First-principles data

| Crystal | Space group | System | Functional | Remark | Result |
|---|---|---|---|---|---|
| Sr2PbO4-type Cd$_2$SnO$_4$ | - | calcium replacing tin, sublattice concentration 1/4 | LDA | - | net spin moment of the cell 0.000 μB; largest spin moment on one atom 0.000 μB |
| cubic C2 N4 Si1 | Pn$\bar{3}$m | rhodium replacing silicon, sublattice concentration 1/8 | r2SCAN | - | net spin moment of the cell 1 μB; largest spin moment on one atom 0.676 μB |
| tetragonal Cs2 O4 U1 | I4/mmm | vanadium replacing uranium, sublattice concentration 1/5 | PBEsol+U | - | net spin moment of the cell 0.947 μB; largest spin moment on one atom 0.097 μB |
| cotunnite HfO$_2$ | - | arsenic replacing oxygen (3-fold site), sublattice concentration 1/16 | r²SCAN+D3(BJ)-ATM | - | net spin moment of the cell 1 μB; largest spin moment on one atom 0.383 μB |
| orthorhombic As1 Ni1 Pt5 | Pmmm | tin replacing arsenic, sublattice concentration 1/4 | r2SCAN | - | net spin moment of the cell 0.000 μB |
| trigonal Hf3 S5 Se5 Sn2 | P3m1 | indium replacing tin (site 2 of 2), sublattice concentration 1/6 | PBEsol | doubtful: the moment doesn't fit the electron count, so bands are partly filled on this k-mesh | net spin moment of the cell 0.702 μB; largest spin moment on one atom 0.189 μB |
| triclinic Mo2 Te8 V1 W1 | P1 | neutral tellurium antisite on the molybdenum site (site 2 of 2), 24-atom host supercell | HSE06 | doubtful | net spin moment of the cell 1.809 μB; largest spin moment on one atom 1.945 μB |
| Na2MgC2O6 | R-3 | B substituting for C, 1 in 8 | optB88-vdW | - | net spin moment of the cell 1 μB; largest spin moment on one atom 0.283 μB |
| trigonal Cl6 Mo1 Na3 | P$\bar{3}$1c | chromium replacing molybdenum, sublattice concentration 1/4 | LDA | doubtful | net spin moment of the cell 6 μB; largest spin moment on one atom 2.962 μB |
| zinc-blende GaP | F-43m | Na substituting for Ga, 6.25% Na | r2SCAN | doubtful: the moment doesn't fit the electron count, so bands are partly filled on this k-mesh | net spin moment of the cell 0.889 μB; largest spin moment on one atom 0.100 μB |
| tetragonal WO$_3$ | P4/nmm | vanadium replacing tungsten, sublattice concentration 1/8 | HSEsol | doubtful | net spin moment of the cell 0.500 μB; largest spin moment on one atom 0.089 μB |
| rhombohedral Ir1 O6 Sr4 | R$\bar{3}$c | niobium replacing iridium, sublattice concentration 1/4 | r²SCAN+D3(BJ)-ATM | - | net spin moment of the cell 2 μB; largest spin moment on one atom 0.533 μB |
| hexagonal Fr1 O2 Y1 | P6$_3$/mmc | neutral oxygen interstitial, 32-atom host supercell | SCAN+rVV10 | - | net spin moment of the cell 2 μB; largest spin moment on one atom 0.881 μB |
| MgCr3VS8 | R3m | Sn substituting for Cr, 1 in 6 | PBEsol | doubtful: the moment doesn't fit the electron count, so bands are partly filled on this k-mesh | net spin moment of the cell 15.78 μB; largest spin moment on one atom 2.705 μB |
| monoclinic Cd2 Hg1 Mg3 S6 | Cm | neutral magnesium vacancy (site 1 of 3), 36-atom host supercell | LDA | doubtful: the moment doesn't fit the electron count, so bands are partly filled on this k-mesh | net spin moment of the cell 1.651 μB; largest spin moment on one atom 0.165 μB |
| CdGaNO | Pca21 | Hg substituting for Ga, 1 in 8 | r²SCAN+rVV10 | - | net spin moment of the cell 1 μB; largest spin moment on one atom 0.462 μB |
| M-YTaO4 | C2/c | Na substituting for Y, 1 in 4 | PBEsol | - | net spin moment of the cell 1.986 μB; largest spin moment on one atom 0.425 μB |
| Sc2GeO5 | C2/c | neutral Sc vacancy (site 3 of 3), 48-atom cell | PBEsol | doubtful: two programs disagree under PBEsol | net spin moment of the cell 3 μB |
| hexagonal N4 Ta3 V1 | P$\bar{6}$m2 | neutral vanadium vacancy, 32-atom host supercell | optB86b-vdW | doubtful: the moment doesn't fit the electron count, so bands are partly filled on this k-mesh | net spin moment of the cell 1.246 μB; largest spin moment on one atom 0.401 μB |
| tetragonal Au4 Cr1 Pd4 | I4/mmm | neutral boron at an interstitial site, 27-atom host supercell | r2SCAN | not the ground state; doubtful | net spin moment of the cell 12.09 μB |
| rhombohedral Al4 Ga3 P7 | R3 | neutral aluminum vacancy (site 1 of 2), 28-atom host supercell | r2SCAN | - | net spin moment of the cell 3 μB; largest spin moment on one atom 0.376 μB |
| Sn2ZrF8 | C2/m | Au substituting for Sn, 1 in 6 | PBEsol | doubtful | net spin moment of the cell 0.000 μB; largest spin moment on one atom 0.000 μB |
| chalcopyrite AgAlTe$_2$ | - | vanadium replacing aluminum, sublattice concentration 1/8 | r²SCAN+rVV10 | - | net spin moment of the cell 2 μB; largest spin moment on one atom 2.080 μB |
| M-type GdTaO$_4$ | C2/c | copper replacing tantalum, sublattice concentration 1/4 | r2SCAN | - | net spin moment of the cell 28 μB; largest spin moment on one atom 6.930 μB |
| Cu2HgSiS2Se2 | C2 | V substituting for Si, 1 in 4 | PBEsol+SOC | doubtful: the moment doesn't fit the electron count, so bands are partly filled on this k-mesh | net spin moment of the cell 0.892 μB; largest spin moment on one atom 1.037 μB; largest orbital moment on one atom, in size 0.036 μB |
| orthorhombic Cu1 O3 Si1 | Pmma | aluminum replacing silicon, Al doping level: 25% | vdW-DF | not the ground state | net spin moment of the cell 3 μB; largest spin moment on one atom 0.467 μB |
| orthorhombic As1 Ca1 Mn2 N1 | Cmcm | neutral nitrogen vacancy, 30-atom host supercell | r²SCAN+rVV10 | doubtful | net spin moment of the cell 0.001 μB; largest spin moment on one atom 4.156 μB |
| orthorhombic Al2 Ga1 N5 Sc2 | Imm2 | neutral nitrogen interstitial, 50-atom host supercell | PBEsol | - | net spin moment of the cell 1 μB; largest spin moment on one atom 0.185 μB |
| monoclinic Gd2 Ge2 O7 | C2/m | nitrogen replacing oxygen (site 3 of 3), sublattice concentration 1/21 | PBEsol | - | net spin moment of the cell 43 μB; largest spin moment on one atom 6.862 μB |
| orthorhombic La1 Mg1 N1 O1 | Pca2$_1$ | antimony replacing magnesium, sublattice concentration 1/8 | r2SCAN | - | net spin moment of the cell 1 μB; largest spin moment on one atom 0.068 μB |
| chalcopyrite AgInS$_2$ | - | lutetium replacing silver, Lu doping level: 25% | PBEsol | doubtful | net spin moment of the cell 0.291 μB; largest spin moment on one atom 0.071 μB |
| orthorhombic Cu2 Mg1 O4 | Imma | neutral copper vacancy (6-fold site), 28-atom host supercell | HSE06 | doubtful | net spin moment of the cell 7 μB; largest spin moment on one atom 0.942 μB |